Simulation summary

r2SCAN+rVV10 gives the reaction AlCl3 → AlCl* + Cl* + Cl* (in which further bonds part too) on bare molybdenum(110) (A = 1.12 nm² per cell) (remark: the saddle may be that of another motion) a partial charge of the reacting Al atom at the transition state from Bader analysis of 1.84 e and a partial charge of the reacting Cl atom at the transition state from Bader analysis of -0.79 e. r2SCAN+rVV10 gives the reaction O-H* + AlMe3 → O-AlMe2* + CH4 (AlMe3 = trimethylaluminium) on native-oxide model for ruthenium consisting of a disordered RuO$_{2}$ layer on Ru(0001) with 3.8 OH per square nanometre (A = 1.57 nm² per cell) (remark: one patch of a glass that a learned potential made; the reference surface relaxed to a lower form) a partial charge of the reacting Al atom at the transition state from Bader analysis of 2.44 e and a partial charge of the reacting C atom at the transition state from Bader analysis of -0.64 e.